Calculated properties

formula & space group & method & E_f [eV per atom] \\
\hline
orthorhombic K2Mg2SbAs & Imma, #74 & SevenNet-l3i5 (machine-learned potential) & -0.64 \\
vacancy-ordered double perovskite Cs2SnBr6 & Fm-3m & DFT-LDA & -1.61 \\